Simulation summary

Compound, Space group, Case, Theory, Remark, Result
Sn₃Mg₆Ba₂, #157, "calcium incorporated on the magnesium sublattice (Ca_Mg) (7-fold site), 1 of 18 replaced", WC, -, density of states within about 0.4 eV of the Fermi level 0.374 states/eV per atom
V₃C, #63, -, SOGGA11, -, density of states within about 0.4 eV of the Fermi level 0.590 states/eV per atom
Pd₂NbZr₃, -, "(110) slab, film thickness ~10 Å, {110}-oriented with respect to the parent cubic axes", HSE06 hybrid DFT, -, density of states within about 0.2 eV of the Fermi level 0.909 states/eV per atom
HgAg₂SiSe₃Te, #8, "(010) surface, d_slab = 12.5 Å", r2SCAN meta-GGA, -, ionization energy 5.80 eV
CdZn4Se4Te, R3m, -, PET-MAD-S 1.6 (machine-learned potential), without LO-TO splitting, highest zone-center phonon frequency 233 cm-1
Ga₂In₂S₃Te, #156, "neutral gallium-on-tellurium antisite defect (Ga_Te), 32-atom host supercell", MGGAC, "doubtful: the moment doesn't fit the electron count, so bands are partly filled on this k-mesh", calculated gap between filled and empty levels 0.000 eV
Zn₃CuNb₂, #194, "(101̄0) surface, d_slab = 13.0 Å", r2SCAN meta-GGA, -, calculated band gap 0.00 eV
Ba₆O₅F, #12, "(010) surface, d_slab = 5.8 Å", r2SCAN meta-GGA, -, mean distance to the nearest neighbour 2.557 Å; distance between the film's outermost nuclei 4.050 Å; shortest distance between two atoms 2.513 Å
alpha-rubidium azide, -, "barium incorporated on the rubidium sublattice (Ba_Rb), 1 of 8 replaced", r2SCAN meta-GGA, -, lattice constant a 6.262 Å; lattice constant c 7.514 Å; mean distance from the doped site to its 8 nearest neighbours 2.905 Å; change in volume per atom -0.792 %
orthorhombic indium(II) sulfide, -, "tungsten incorporated on the indium sublattice (W_In), 1 of 16 replaced", DFT (PBEsol), -, substitution energy 2.18 eV
GaY₄AsS₂, #10, "chlorine incorporated on the sulfur sublattice (Cl_S) (site 2 of 2), 1 of 8 replaced", r2SCAN meta-GGA, -, density of states within about 0.4 eV of the Fermi level 0.276 states/eV per atom
sodium hydroselenide, #40, "neutral vacant selenium site (Vac_Se), 24-atom host supercell", DSH, -, calculated widest gap near the Fermi level 5.644 eV; calculated gap between filled and empty levels 5.644 eV
Cu₃LaP₂, #12, "(100) surface, d_slab = 13.2 Å", DFT (PBEsol), -, calculated band gap 0.00 eV
ScSiGeTaO₈, #119, -, DFT (PBEsol), doubtful, hole mass (harmonic mean over directions) 2.889 m_e
niobium(IV) sulfide, -, isolated sheet, HSE06 hybrid DFT, -, density of states within about 0.4 eV of the Fermi level 0.439 states/eV per atom
Ni₄Si, #87, -, DFT (PBEsol), -, density of states within about 0.2 eV of the Fermi level 1.106 states/eV per atom